Computed values

According to vdW-DF3-opt2, 1T-niobium ditelluride has a ρ_calc of 7.33 g/cm3, an energy relative to competing phases of 42 meV atom⁻¹ and a density of states at the Fermi level of 0.73 per eV per atom. In experiments on NbTe2 (hexagonal), the density is 7.62 g/cm³.

At the r²SCAN level, Ba₃Hf₃Si₂O₁₃ in P-62m shows a ρ_calc of 6.64 g/cm3, an energy relative to competing phases of 33 meV atom⁻¹ and an energy of cohesion of 6.87 eV per atom.